DFT results

With LDA, we obtain for NbMo3S8 (space group Imm2) (-2.4% uniaxial strain along [100]) a mean atomic volume of 16.9 Å³/atom.
With PBEsol, we obtain for a sheet of GeSe$_{4}$Sn (-1.2% biaxial strain in its plane) an electron affinity of 5.44 eV.
Calculations on BaCaTi2O6 (space group Pmm2) with MACE-MPA-0 (machine-learned potential) yield a mean atomic volume of 13.2 Å³/atom.
Calculations on Cu$_{3}$Pt$_{2}$ (space group #166) with PBE yield a length of lattice vector a of 2.704 angstrom, a cell length c of 32.28 angstrom, a mass density of 14.15 g cm⁻³, a ⟨d$_{NN}$⟩ of 2.586 angstrom, a shortest bond length from Cu to its first coordination sphere of 2.535 angstrom and a largest Cu–ligand distance in the first coordination shell of 2.704 angstrom.
Calculations on HfO$_{8}$Ti$_{2}$W (space group #35) with PBEsol yield a magnetic moment of 0.14 μB per atom.
With Tersoff (force field), we obtain for low cristobalite (O$_{2}$Si) an energy relative to the Ima2 phase of -5.32 meV atom⁻¹.
With PBE, we obtain for Ge3TiO8 (space group Cmmm) an E$_{form}$ of -1.45 eV atom⁻¹.
Calculations on Ag$_{3}$Co$_{2}$Cu (space group #10) with LDA yield an electronic density of states near the Fermi level (within about 0.2 eV) of 0.937 states/eV per atom, a spin polarisation in the vicinity of the Fermi level of -67.27 % and a max. atomic spin moment m$_{s}$ of 1.644 Bohr magnetons.
With PBE, we obtain for IrRu$_{3}$ (space group #25) a largest Ir–ligand distance in the first coordination shell of 2.732 angstrom.
With PET-OMat-S (machine-learned potential), we obtain for TaNbP2 (space group P-6m2) an E$_{form}$ of -0.96 eV atom⁻¹.
Calculations on BaPr2MnO5 (space group P4/mbm) with PBE+U yield an E$_{form}$ of -3.09 eV atom⁻¹.
Calculations on Bi$_{2}$O$_{4}$RbTl (space group #5) with SevenNet-0+D3(BJ) (machine-learned potential) yield a mean atomic volume of 20.9 Å³/atom.